ZrCo2Zn20 (Fd-3m): theory against experiment

Band gap
- calculated, r2SCAN meta-GGA: 0.00 eV
- expt.: 0 eV (CeCr2Al20 type, a metal, no gap)

Debye temperature
- calculated, r2SCAN meta-GGA: 402 K
- expt.: 324 K (single crystal, calorimetric)